Computed values

r2SCAN run on TbCo9Si2 in I4_1/amd, #141 finished: plasma frequency = 2.42 eV, square root of the mean-square Fermi velocity = 1.96 ×10⁵ m/s, λ × ρ_0 = 22.1 ×10⁻¹⁶ Ω m², minimum plasma frequency = 2.41 eV, ω_p,max = 2.44 eV, ρ_0λ along the best axis = 21.8 ×10⁻¹⁶ Ω m²
r2SCAN run on Zr2AlSi in Amm2 finished: plasma frequency = 3.80 eV, square root of the mean-square Fermi velocity = 4.68 ×10⁵ m/s, λ × ρ_0 = 16.6 ×10⁻¹⁶ Ω m², minimum plasma frequency = 3.19 eV, ω_p,max = 4.68 eV, ρ_0λ along the best axis = 10.8 ×10⁻¹⁶ Ω m²
r2SCAN run on MgNi6As3P in P-6m2 finished: plasma frequency = 3.49 eV, square root of the mean-square Fermi velocity = 3.43 ×10⁵ m/s, λ × ρ_0 = 14.8 ×10⁻¹⁶ Ω m², minimum plasma frequency = 3.09 eV, ω_p,max = 4.19 eV, ρ_0λ along the best axis = 11.6 ×10⁻¹⁶ Ω m²
r2SCAN run on Pd13In9 in C2/m, #12 finished: plasma frequency = 4.11 eV, square root of the mean-square Fermi velocity = 5.55 ×10⁵ m/s, λ × ρ_0 = 17.1 ×10⁻¹⁶ Ω m², minimum plasma frequency = 3.84 eV, ω_p,max = 4.32 eV, ρ_0λ along the best axis = 16.0 ×10⁻¹⁶ Ω m²
r2SCAN run on Pd8Cu2S in Immm, #71 finished: plasma frequency = 3.45 eV, square root of the mean-square Fermi velocity = 3.21 ×10⁵ m/s, λ × ρ_0 = 15.3 ×10⁻¹⁶ Ω m², minimum plasma frequency = 3.16 eV, ω_p,max = 3.76 eV, ρ_0λ along the best axis = 15.0 ×10⁻¹⁶ Ω m²
r2SCAN run on Nb9PdAs7 in P-6 finished: plasma frequency = 1.51 eV, square root of the mean-square Fermi velocity = 1.88 ×10⁵ m/s, λ × ρ_0 = 43.6 ×10⁻¹⁶ Ω m², minimum plasma frequency = 1.13 eV, ω_p,max = 2.08 eV, ρ_0λ along the best axis = 23.8 ×10⁻¹⁶ Ω m²
r2SCAN run on Mo2Rh3Ir3 in Pm, #6 finished: plasma frequency = 4.98 eV, square root of the mean-square Fermi velocity = 4.48 ×10⁵ m/s, λ × ρ_0 = 9.61 ×10⁻¹⁶ Ω m², minimum plasma frequency = 4.78 eV, ω_p,max = 5.30 eV, ρ_0λ along the best axis = 8.89 ×10⁻¹⁶ Ω m²
r2SCAN run on BaSrGe3 in Cmcm, #63 finished: plasma frequency = 3.26 eV, square root of the mean-square Fermi velocity = 4.45 ×10⁵ m/s, λ × ρ_0 = 23.4 ×10⁻¹⁶ Ω m², minimum plasma frequency = 2.09 eV, ω_p,max = 4.55 eV, ρ_0λ along the best axis = 12.8 ×10⁻¹⁶ Ω m²
r2SCAN run on AlTi3N2 MAX phase finished: plasma frequency = 2.69 eV, square root of the mean-square Fermi velocity = 2.59 ×10⁵ m/s, λ × ρ_0 = 19.0 ×10⁻¹⁶ Ω m², minimum plasma frequency = 2.34 eV, ω_p,max = 2.85 eV, ρ_0λ along the best axis = 15.9 ×10⁻¹⁶ Ω m²
r2SCAN run on Sc8GaC4 in I4/m, #87 finished: plasma frequency = 2.01 eV, square root of the mean-square Fermi velocity = 2.15 ×10⁵ m/s, λ × ρ_0 = 30.8 ×10⁻¹⁶ Ω m², minimum plasma frequency = 1.27 eV, ω_p,max = 2.99 eV, ρ_0λ along the best axis = 16.3 ×10⁻¹⁶ Ω m²
r2SCAN run on Sc3Ni2Ge3 in Cmcm finished: plasma frequency = 2.59 eV, square root of the mean-square Fermi velocity = 3.53 ×10⁵ m/s, λ × ρ_0 = 28.2 ×10⁻¹⁶ Ω m², minimum plasma frequency = 1.97 eV, ω_p,max = 3.11 eV, ρ_0λ along the best axis = 22.2 ×10⁻¹⁶ Ω m²
r2SCAN+rVV10 run on La4SiAs2S in P2/m, #10 finished: plasma frequency = 1.61 eV, square root of the mean-square Fermi velocity = 4.87 ×10⁵ m/s, λ × ρ_0 = 95.3 ×10⁻¹⁶ Ω m², minimum plasma frequency = 1.40 eV, ω_p,max = 1.79 eV, ρ_0λ along the best axis = 75.7 ×10⁻¹⁶ Ω m²
r2SCAN run on Sr2RhC2 in P-3m1, #164 finished: plasma frequency = 2.90 eV, square root of the mean-square Fermi velocity = 3.40 ×10⁵ m/s, λ × ρ_0 = 24.0 ×10⁻¹⁶ Ω m², minimum plasma frequency = 1.88 eV, ω_p,max = 4.26 eV, ρ_0λ along the best axis = 13.3 ×10⁻¹⁶ Ω m²
r2SCAN run on La2Zn3 in Cmcm, #63 finished: plasma frequency = 3.01 eV, square root of the mean-square Fermi velocity = 3.05 ×10⁵ m/s, λ × ρ_0 = 17.7 ×10⁻¹⁶ Ω m², minimum plasma frequency = 2.19 eV, ω_p,max = 3.68 eV, ρ_0λ along the best axis = 12.1 ×10⁻¹⁶ Ω m²
r2SCAN run on Mg2PtZn in Cmcm, #63 finished: plasma frequency = 5.28 eV, square root of the mean-square Fermi velocity = 7.28 ×10⁵ m/s, λ × ρ_0 = 13.7 ×10⁻¹⁶ Ω m², minimum plasma frequency = 4.90 eV, ω_p,max = 5.60 eV, ρ_0λ along the best axis = 12.2 ×10⁻¹⁶ Ω m²
r2SCAN run on Hf2CoB2 in Cmmm, #65 finished: plasma frequency = 4.15 eV, square root of the mean-square Fermi velocity = 4.75 ×10⁵ m/s, λ × ρ_0 = 14.7 ×10⁻¹⁶ Ω m², minimum plasma frequency = 3.27 eV, ω_p,max = 4.88 eV, ρ_0λ along the best axis = 11.1 ×10⁻¹⁶ Ω m²
r2SCAN run on LiNiCr4Se8 in F-43m, #216 finished: plasma frequency = 0.92 eV, square root of the mean-square Fermi velocity = 1.64 ×10⁵ m/s, λ × ρ_0 = 116 ×10⁻¹⁶ Ω m², transport spin polarization P_t = -38 %
r2SCAN+rVV10 run on La2PbSb in Cmcm, #63 finished: plasma frequency = 2.17 eV, square root of the mean-square Fermi velocity = 3.33 ×10⁵ m/s, λ × ρ_0 = 39.5 ×10⁻¹⁶ Ω m², minimum plasma frequency = 1.72 eV, ω_p,max = 2.81 eV, ρ_0λ along the best axis = 24.3 ×10⁻¹⁶ Ω m²
r2SCAN run on fcc RuH finished: plasma frequency = 8.81 eV, square root of the mean-square Fermi velocity = 6.53 ×10⁵ m/s, λ × ρ_0 = 4.26 ×10⁻¹⁶ Ω m²
r2SCAN run on Y3Ru4Ga4 in Immm, #71 finished: plasma frequency = 3.39 eV, square root of the mean-square Fermi velocity = 3.76 ×10⁵ m/s, λ × ρ_0 = 17.8 ×10⁻¹⁶ Ω m², minimum plasma frequency = 1.98 eV, ω_p,max = 4.59 eV, ρ_0λ along the best axis = 10.5 ×10⁻¹⁶ Ω m²
r2SCAN run on YCu4Al8Si in I4/mmm, #139 finished: plasma frequency = 4.60 eV, square root of the mean-square Fermi velocity = 7.90 ×10⁵ m/s, λ × ρ_0 = 19.6 ×10⁻¹⁶ Ω m², minimum plasma frequency = 3.33 eV, ω_p,max = 5.13 eV, ρ_0λ along the best axis = 16.3 ×10⁻¹⁶ Ω m²
r2SCAN run on YNi3Zn2 in Cmmm, #65 finished: plasma frequency = 4.32 eV, square root of the mean-square Fermi velocity = 3.71 ×10⁵ m/s, λ × ρ_0 = 11.0 ×10⁻¹⁶ Ω m², minimum plasma frequency = 3.76 eV, ω_p,max = 5.25 eV, ρ_0λ along the best axis = 7.76 ×10⁻¹⁶ Ω m²
r2SCAN run on TiCo2Pd in P4/mmm, #123 finished: plasma frequency = 3.93 eV, square root of the mean-square Fermi velocity = 3.94 ×10⁵ m/s, λ × ρ_0 = 14.3 ×10⁻¹⁶ Ω m², minimum plasma frequency = 3.86 eV, ω_p,max = 4.06 eV, ρ_0λ along the best axis = 12.5 ×10⁻¹⁶ Ω m²
r2SCAN run on Co2Ni4Pt3 in C2/m, #12 finished: plasma frequency = 5.28 eV, square root of the mean-square Fermi velocity = 4.08 ×10⁵ m/s, λ × ρ_0 = 9.12 ×10⁻¹⁶ Ω m², minimum plasma frequency = 4.78 eV, ω_p,max = 5.62 eV, ρ_0λ along the best axis = 8.27 ×10⁻¹⁶ Ω m²
r2SCAN run on Ti2Cu2GeSiAs2 in P-4m2, #115 finished: plasma frequency = 3.06 eV, square root of the mean-square Fermi velocity = 4.92 ×10⁵ m/s, λ × ρ_0 = 26.8 ×10⁻¹⁶ Ω m², minimum plasma frequency = 1.97 eV, ω_p,max = 3.48 eV, ρ_0λ along the best axis = 21.8 ×10⁻¹⁶ Ω m²
r2SCAN run on LaMgAg2 in Amm2 finished: plasma frequency = 4.15 eV, square root of the mean-square Fermi velocity = 4.46 ×10⁵ m/s, λ × ρ_0 = 14.0 ×10⁻¹⁶ Ω m², minimum plasma frequency = 2.91 eV, ω_p,max = 4.74 eV, ρ_0λ along the best axis = 11.6 ×10⁻¹⁶ Ω m²
r2SCAN run on WPt6Cu in P4/mmm, #123 finished: plasma frequency = 3.25 eV, square root of the mean-square Fermi velocity = 3.25 ×10⁵ m/s, λ × ρ_0 = 17.1 ×10⁻¹⁶ Ω m², minimum plasma frequency = 2.63 eV, ω_p,max = 3.52 eV, ρ_0λ along the best axis = 14.8 ×10⁻¹⁶ Ω m²
r2SCAN+rVV10 run on K2NiCrSe4 in Fddd, #70 finished: plasma frequency = 1.28 eV, square root of the mean-square Fermi velocity = 2.06 ×10⁵ m/s, λ × ρ_0 = 64.4 ×10⁻¹⁶ Ω m², minimum plasma frequency = 0.40 eV, ω_p,max = 1.73 eV, ρ_0λ along the best axis = 36.3 ×10⁻¹⁶ Ω m²
r2SCAN run on Mg2MnTi3S8 in R-3m finished: plasma frequency = 1.28 eV, square root of the mean-square Fermi velocity = 1.93 ×10⁵ m/s, λ × ρ_0 = 61.7 ×10⁻¹⁶ Ω m², minimum plasma frequency = 0.66 eV, ω_p,max = 1.50 eV, ρ_0λ along the best axis = 47.0 ×10⁻¹⁶ Ω m²
r2SCAN run on ZrRh3Ge2 in P6_3/mmc, #194 finished: plasma frequency = 3.72 eV, square root of the mean-square Fermi velocity = 5.29 ×10⁵ m/s, λ × ρ_0 = 19.9 ×10⁻¹⁶ Ω m², minimum plasma frequency = 2.15 eV, ω_p,max = 4.29 eV, ρ_0λ along the best axis = 15.3 ×10⁻¹⁶ Ω m²
r2SCAN+rVV10 run on Na2Ag2UTe4 in C2/m, #12 finished: plasma frequency = 1.19 eV, square root of the mean-square Fermi velocity = 2.24 ×10⁵ m/s, λ × ρ_0 = 118 ×10⁻¹⁶ Ω m², minimum plasma frequency = 0.16 eV, ω_p,max = 2.04 eV, ρ_0λ along the best axis = 43.2 ×10⁻¹⁶ Ω m²
r2SCAN run on Ta5Mo4Fe in P4/mmm, #123 finished: plasma frequency = 5.35 eV, square root of the mean-square Fermi velocity = 5.83 ×10⁵ m/s, λ × ρ_0 = 10.8 ×10⁻¹⁶ Ω m², minimum plasma frequency = 3.50 eV, ω_p,max = 6.07 eV, ρ_0λ along the best axis = 8.42 ×10⁻¹⁶ Ω m²